We ran r²SCAN+rVV10 on 121Sb Mössbauer spectroscopy of Ca₄SbTe₂I (I4/mmm, tetragonal) and found that its Sb isomer shift relative to InSb is 1.64 mm/s, its Sb Mössbauer quadrupole coupling constant e²qQ is 3.28 mm/s, its electric field gradient V_zz at Sb is -7.49 ×10²¹ V/m² and its antimony electric field gradient (EFG) asymmetry parameter is 0.00. When 121Sb Mössbauer spectroscopy of BiBa₃Sb (P2₁/c, monoclinic) is calculated with r²SCAN+rVV10, the Sb isomer shift relative to InSb is 0.98 mm/s, the Sb Mössbauer quadrupole coupling constant e²qQ is -3.08 mm/s, the electric field gradient V_zz at Sb is 7.03 ×10²¹ V/m² and the antimony electric field gradient (EFG) asymmetry parameter is 0.36. We ran r²SCAN+rVV10 on 121Sb Mössbauer spectroscopy of Bi₂Mg₄RbSb (P4/mmm, tetragonal) and found that its Sb isomer shift relative to InSb is 1.46 mm/s, its Sb Mössbauer quadrupole coupling constant e²qQ is -0.05 mm/s, its electric field gradient V_zz at Sb is 0.112 ×10²¹ V/m² and its antimony electric field gradient (EFG) asymmetry parameter is 0.00. We ran r2SCAN on 121Sb Mössbauer spectroscopy of Zn₃La₃Ge₂SbO₁₄ (P321, trigonal) and found that its Sb isomer shift relative to InSb is 7.96 mm/s, its Sb Mössbauer quadrupole coupling constant e²qQ is 0.67 mm/s, its electric field gradient V_zz at Sb is -1.53 ×10²¹ V/m² and its antimony electric field gradient (EFG) asymmetry parameter is 0.00.